Computed values

When RbYbO2 in R-3m (at 600 K) is calculated with r2SCAN, the lattice thermal conductivity within one 100 nm grain (a) is 4.2 W/(m K), the lattice thermal conductivity within one 100 nm grain (b) is 4.2 W/(m K) and the lattice thermal conductivity within one 100 nm grain (c) is 2.0 W/(m K). When Cu₂MgO₄ in I4₁/amd (at 600 kelvin) is calculated with r2SCAN, the lattice thermal conductivity within one 100 nm grain (a) is 14 W/(m K), the lattice thermal conductivity within one 100 nm grain (b) is 14 W/(m K) and the lattice thermal conductivity within one 100 nm grain (c) is 1.9 W/(m K).